DFT results

## dissociation of adsorbed AlH(CH₃)₂ into adsorbed AlH(CH₃) and CH₃ on Cl-precovered, Al-terminated θ-CuAl₂(001) (9.6 Cl/nm²), in-plane cell area 1.46 nm²
rev-vdW-DF2 results
remark: the layer has a lower arrangement that the search missed; the barrier may be too high, as the path starts above the reactants' lowest state; the surface itself rearranges; the layer rearranges into a higher form than its reference, and a lower one may exist; may include a further rebuilding of the surface
length of the breaking Al-C bond in the transition state: 2.54 Å
rigid-slab imaginary frequency at the first-order saddle point, given as a positive number: 9 cm⁻¹
net charge on the adsorbate at the saddle point (Bader partitioning): 0.10 e
ZPE(TS) − ZPE(reactant state): 0.04 eV